Simulation summary

Task: estimate the r2SCAN+D3(BJ) result for NbSeS in R3m (2 + 2 superlattice).
Answer: C33 51.00 GPa, C44 11.39 GPa and polycrystalline Poisson's ratio ν (Hill average) 0.261